Computed values

crystal & space group & theory & ε$_2$ at 3 eV excluding the intraband (Drude) term & ε$_2$ at 5 eV excluding the intraband (Drude) term \\
\hline
rhombohedral CoCu intermetallic & R-3m, No. 166 & r2SCAN & 11 & 4.5 \\